PET-OMat-S (machine-learned potential) predicts that Ba₂BiH [P4/nmm] has a second-order elastic constant C44 of 13.45 GPa, a Poisson's ratio (Voigt–Reuss–Hill average) of 0.228, a longitudinal sound speed in the polycrystalline material of 2.962 km/s, a S-wave velocity of the polycrystalline material of 1.759 km/s and a Debye temperature (elastic) of 178.8 K. SevenNet-l3i5 (machine-learned potential) predicts that MgLaNi2Ga2 [P-3m1] has a second-order elastic constant C44 of 31.64 GPa, a Poisson's ratio (Voigt–Reuss–Hill average) of 0.337, a longitudinal sound speed in the polycrystalline material of 4.468 km/s, a S-wave velocity of the polycrystalline material of 2.215 km/s and a Debye temperature (elastic) of 281.0 K. PET-OMat-S (machine-learned potential) predicts that ordered Sn₀.₁₂₅Ge₀.₅₆₂₅Si₀.₃₁₂₅ [R3m] has a second-order elastic constant C44 of 35.83 GPa, a Poisson's ratio (Voigt–Reuss–Hill average) of 0.225, a Vickers hardness predicted by an empirical model of 6.065 GPa, a longitudinal sound speed in the polycrystalline material of 5.043 km/s, a S-wave velocity of the polycrystalline material of 3.006 km/s and a Debye temperature (elastic) of 343.0 K. PET-OMat-S (machine-learned potential) gives CrTi₅HfN₇ [R3m] a second-order elastic constant C44 of 169.3 GPa, a Poisson's ratio (Voigt–Reuss–Hill average) of 0.254, a longitudinal sound speed in the polycrystalline material of 8.193 km/s, a S-wave velocity of the polycrystalline material of 4.704 km/s and a Debye temperature (elastic) of 727.1 K. PET-OMat-S (machine-learned potential) gives Au₂Bi₃ [P6₃/mmc] a second-order elastic constant C44 of 16.42 GPa, a Poisson's ratio (Voigt–Reuss–Hill average) of 0.439, a longitudinal sound speed in the polycrystalline material of 2.639 km/s, a S-wave velocity of the polycrystalline material of 0.870 km/s and a Debye temperature (elastic) of 97.04 K. MACE-MPA-0 (machine-learned potential) predicts that CoPdSi [P4/nmm] has a second-order elastic constant C44 of 40.24 GPa, a Poisson's ratio (Voigt–Reuss–Hill average) of 0.344, a longitudinal sound speed in the polycrystalline material of 5.548 km/s, a S-wave velocity of the polycrystalline material of 2.702 km/s and a Debye temperature (elastic) of 377.4 K. PET-OMat-S (machine-learned potential) gives alpha-molybdenum diboride [P6/mmm] a second-order elastic constant C44 of 144.1 GPa, a Poisson's ratio (Voigt–Reuss–Hill average) of 0.267, a longitudinal sound speed in the polycrystalline material of 8.115 km/s, a S-wave velocity of the polycrystalline material of 4.577 km/s and a Debye temperature (elastic) of 734.2 K. When MoB2 (phase not stated) is measured, the Debye temperature is 534 K (calorimetric, low temperature, acoustic modes only convention, low-temperature heat capacity). MACE-MPA-0 (machine-learned potential) gives ZrCrIr₆ [P4/mmm] a second-order elastic constant C44 of 220.0 GPa, a Poisson's ratio (Voigt–Reuss–Hill average) of 0.254, a longitudinal sound speed in the polycrystalline material of 5.425 km/s, a S-wave velocity of the polycrystalline material of 3.115 km/s and a Debye temperature (elastic) of 417.2 K. PET-OMAD-S (machine-learned potential) predicts that ordered GaAs₀.₇₅Sb₀.₂₅ [P4̄m2] (on the lattice of In4As3Sb) has a second-order elastic constant C44 of 29.29 GPa, a Poisson's ratio (Voigt–Reuss–Hill average) of 0.015, a longitudinal sound speed in the polycrystalline material of 3.475 km/s, a S-wave velocity of the polycrystalline material of 2.439 km/s and a Debye temperature (elastic) of 254.3 K. DFT (PBEsol) gives Sn₄SSe₂Te [P4/mmm] a second-order elastic constant C44 of 15.22 GPa, a Poisson's ratio (Voigt–Reuss–Hill average) of 0.272, a longitudinal sound speed in the polycrystalline material of 3.901 km/s, a S-wave velocity of the polycrystalline material of 2.182 km/s and a Debye temperature (elastic) of 241.1 K. PET-OMAD-S (machine-learned potential) predicts that In5As2Sb3 [R-3m] has a second-order elastic constant C44 of 31.81 GPa, a Poisson's ratio (Voigt–Reuss–Hill average) of 0.350, a longitudinal sound speed in the polycrystalline material of 3.376 km/s, a S-wave velocity of the polycrystalline material of 1.620 km/s and a Debye temperature (elastic) of 184.4 K. PET-OMat-S (machine-learned potential) predicts that Cu₂Ag [I4/mmm] has a second-order elastic constant C44 of 60.87 GPa, a Poisson's ratio (Voigt–Reuss–Hill average) of 0.374, a longitudinal sound speed in the polycrystalline material of 4.148 km/s, a S-wave velocity of the polycrystalline material of 1.858 km/s and a Debye temperature (elastic) of 260.0 K. rVV10 predicts that ordered Sn₀.₅Ge₀.₅Se [P4/mmm] has a second-order elastic constant C44 of 21.51 GPa, a Poisson's ratio (Voigt–Reuss–Hill average) of 0.238, a longitudinal sound speed in the polycrystalline material of 4.171 km/s, a S-wave velocity of the polycrystalline material of 2.445 km/s and a Debye temperature (elastic) of 271.1 K. PET-OMat-S (machine-learned potential) predicts that CrFe₅In₂ [I4/mmm] has a second-order elastic constant C44 of 69.41 GPa, a Poisson's ratio (Voigt–Reuss–Hill average) of 0.333, a longitudinal sound speed in the polycrystalline material of 4.220 km/s, a S-wave velocity of the polycrystalline material of 2.113 km/s and a Debye temperature (elastic) of 292.1 K. PET-OMAD-S (machine-learned potential) predicts that Zr₆AlSi [P6̄m2] has a second-order elastic constant C44 of 48.25 GPa and a Poisson's ratio (Voigt–Reuss–Hill average) of 0.390. PET-OMAD-S (machine-learned potential) gives In₂Ga₂BSb₅ [R3m] a second-order elastic constant C44 of 19.95 GPa, a Poisson's ratio (Voigt–Reuss–Hill average) of 0.306, a Vickers hardness predicted by an empirical model of 3.302 GPa, a longitudinal sound speed in the polycrystalline material of 3.688 km/s, a S-wave velocity of the polycrystalline material of 1.951 km/s and a Debye temperature (elastic) of 212.3 K. SevenNet-l3i5 (machine-learned potential) predicts that Li2ZnGeS4 [I-42m] has a second-order elastic constant C44 of 20.55 GPa, a Poisson's ratio (Voigt–Reuss–Hill average) of 0.313, a longitudinal sound speed in the polycrystalline material of 4.909 km/s, a S-wave velocity of the polycrystalline material of 2.559 km/s and a Debye temperature (elastic) of 312.8 K. PET-OMAD-S (machine-learned potential) predicts that TiSiC₂ [R3m] (R3m order with 38% unlike pairs) has a second-order elastic constant C44 of 36.18 GPa, a frequency of the highest optical mode at Γ in the computed cell of 817.4 cm^-1, a relative energy taking the R3m atomic ordering with 25% unlike-species pairs as zero of 22.44 meV atom⁻¹, a Poisson's ratio (Voigt–Reuss–Hill average) of 0.326, a longitudinal sound speed in the polycrystalline material of 8.775 km/s and a S-wave velocity of the polycrystalline material of 4.455 km/s. EAM (force field) predicts that Ti5MoCo4 [P4/mmm] has a second-order elastic constant C44 of 86.41 GPa, a Poisson's ratio (Voigt–Reuss–Hill average) of 0.350, a longitudinal sound speed in the polycrystalline material of 5.496 km/s, a S-wave velocity of the polycrystalline material of 2.642 km/s and a Debye temperature (elastic) of 360.7 K. PET-OMat-S (machine-learned potential) gives Na₂Cd₂PSb [R3m] a second-order elastic constant C44 of 20.01 GPa, a Poisson's ratio (Voigt–Reuss–Hill average) of 0.300, a longitudinal sound speed in the polycrystalline material of 3.564 km/s, a S-wave velocity of the polycrystalline material of 1.906 km/s and a Debye temperature (elastic) of 214.9 K. PET-OMat-S (machine-learned potential) predicts that AgAl₃P₂Se₂ [P4̄m2] has a second-order elastic constant C44 of 33.23 GPa, a Poisson's ratio (Voigt–Reuss–Hill average) of 0.305, a longitudinal sound speed in the polycrystalline material of 5.278 km/s, a S-wave velocity of the polycrystalline material of 2.796 km/s and a Debye temperature (elastic) of 327.2 K. MACE-MPA-0 (machine-learned potential) gives Ta₂Ni₂Al [P4/mbm] a second-order elastic constant C44 of 89.81 GPa, a Poisson's ratio (Voigt–Reuss–Hill average) of 0.351, a longitudinal sound speed in the polycrystalline material of 4.877 km/s, a S-wave velocity of the polycrystalline material of 2.334 km/s and a Debye temperature (elastic) of 319.6 K. PET-OMat-S (machine-learned potential) gives Hf3MoC2N2 [R-3m] a second-order elastic constant C44 of 174.8 GPa, a Poisson's ratio (Voigt–Reuss–Hill average) of 0.254, a longitudinal sound speed in the polycrystalline material of 6.123 km/s, a S-wave velocity of the polycrystalline material of 3.518 km/s and a Debye temperature (elastic) of 514.5 K. MACE-MPA-0 (machine-learned potential) predicts that Mn14CrCo [P4/mmm] has a second-order elastic constant C44 of 105.7 GPa, a Poisson's ratio (Voigt–Reuss–Hill average) of 0.307, a longitudinal sound speed in the polycrystalline material of 4.756 km/s, a S-wave velocity of the polycrystalline material of 2.509 km/s and a Debye temperature (elastic) of 372.7 K. MACE-MPA-0 (machine-learned potential) gives ScTaNi₄Ga₂ [P6̄m2] a second-order elastic constant C44 of 59.42 GPa, a Poisson's ratio (Voigt–Reuss–Hill average) of 0.305, a longitudinal sound speed in the polycrystalline material of 5.245 km/s, a S-wave velocity of the polycrystalline material of 2.779 km/s and a Debye temperature (elastic) of 382.8 K. MACE-MPA-0 (machine-learned potential) predicts that IrNiP [P4/nmm] has a second-order elastic constant C44 of 44.74 GPa, a Poisson's ratio (Voigt–Reuss–Hill average) of 0.393, a longitudinal sound speed in the polycrystalline material of 4.840 km/s, a S-wave velocity of the polycrystalline material of 2.031 km/s and a Debye temperature (elastic) of 297.8 K. PET-OMat-S (machine-learned potential) gives LaFeGa3 [I4mm] (remark: doubtful: it relaxed to a cell whose proportions differ from the given one's by over 8%) a second-order elastic constant C44 of 31.67 GPa, a Poisson's ratio (Voigt–Reuss–Hill average) of 0.342, a longitudinal sound speed in the polycrystalline material of 3.783 km/s, a S-wave velocity of the polycrystalline material of 1.854 km/s and a Debye temperature (elastic) of 230.0 K. MACE-MPA-0 (machine-learned potential) predicts that InB₇P₆As₂ [P3m1] has a second-order elastic constant C44 of 13.20 GPa and a Poisson's ratio (Voigt–Reuss–Hill average) of 0.299. PBEsol+D3 predicts that RbK₄CuSb₂ [R3̄m] has a second-order elastic constant C44 of -1.19 GPa. MACE-MPA-0 (machine-learned potential) predicts that Pt₃O₈ [R3̄] has a second-order elastic constant C44 of 86.86 GPa, a Poisson's ratio (Voigt–Reuss–Hill average) of 0.209, a longitudinal sound speed in the polycrystalline material of 4.364 km/s, a S-wave velocity of the polycrystalline material of 2.646 km/s and a Debye temperature (elastic) of 389.9 K. DFT-LDA gives Ag (metallic silver) a second-order elastic constant C44 of 61.82 GPa, a Poisson's ratio (Voigt–Reuss–Hill average) of 0.373, a longitudinal sound speed in the polycrystalline material of 4.094 km/s, a S-wave velocity of the polycrystalline material of 1.840 km/s and a Debye temperature (elastic) of 244.6 K. Experiment gives it a C44 of 46.1 GPa (single crystal), a Poisson's ratio of 0.37 (fcc, 298 K), a longitudinal speed of sound of 3600 m/s, or 3.6 km/s (typical value), a transverse speed of sound of 1600 m/s, or 1.6 km/s and a Debye temperature of 210 K (calorimetric, specific heat). PET-OMAD-S (machine-learned potential) gives TaNb₂WC₄ [R3m] a second-order elastic constant C44 of 182.4 GPa, a Poisson's ratio (Voigt–Reuss–Hill average) of 0.294, a longitudinal sound speed in the polycrystalline material of 6.535 km/s, a S-wave velocity of the polycrystalline material of 3.527 km/s and a Debye temperature (elastic) of 530.0 K.